Simulation summary

compound	space group	theory	remark	result
tetragonal PrTeCl	P4/nmm	hybrid DFT (HSE06)	4f levels left out	theoretical energy band gap 1.01 eV
monoclinic KGd(CO₃)₂	C2/c	DFT (r2SCAN)	the magnetic order is undecided	magnetic moment per atom 0.00 μB per atom
tetragonal FeIr₄	I4/m	DFT (r2SCAN)	-	enthalpy of formation -0.08 eV atom⁻¹
tetragonal CdIn₂GeAs₄(102) surface	I4̄2m	DFT (r2SCAN)	on (102), with the saddle 0.08 eV below the gas	ΔE‡_diss from H₂O(g) (r²SCAN) 0.00 eV